## Si₀.₅Ge₀.₅(100)-(2×1) surface, each dimer atom capped by one F, etch step (*Ge)2(*SiF)GeF + F2(g) → (*Ge)2GeF2 + *SiF2 (F2 breaking the Ge-Si dimer bond), 1.22 nm² surface cell
r2SCAN+rVV10 results
remark: one random arrangement of the alloy
zero-point correction to the reaction energy (from the separated reactants to the product): 0.07 eV

## a-HfAl₂O₅, reaction Al-O + HF → Al-F + H-O of one molecule with one Al-O bond, one bond selected for low ETS, r = 1.8 Å, CN(attacked Al) = 4 O, CN(leaving O) = 3 Al, θ(Al–O–Al) = 120° and 131° relative to the bond
r2SCAN+rVV10 results
remark: a learned potential made the glass; other bonds change too; the molecule falls apart with no barrier; includes a lasting rearrangement of the glass
zero-point correction to the reaction energy (from the free gas and the empty glass): 0.11 eV

## a-InGaZnO₄, reaction Ga-O + HF → Ga-F + H-O of one molecule with one Ga-O bond, one bond selected for low ETS, r = 1.84 Å, CN(attacked Ga) = 4 O, CN(leaving O) = 3 Ga, θ(Ga–O–Ga) = 114° and 152° relative to the bond
r2SCAN+rVV10 results
remark: a learned potential made the glass; other bonds change too; the molecule falls apart with no barrier; the attacked bond doesn't fully break
zero-point correction to the reaction energy (from the free gas and the empty glass): 0.10 eV

## F-covered Nb(110) (3.3 F atoms per nm² on the terrace), etch step *NbF + *F → NbF2(g) (the Nb is an adatom, and takes F from the terrace), 1.23 nm² surface cell
r2SCAN+rVV10 results
remark: the open-shell product is less sure
zero-point correction to the reaction energy (to the separated products): -0.05 eV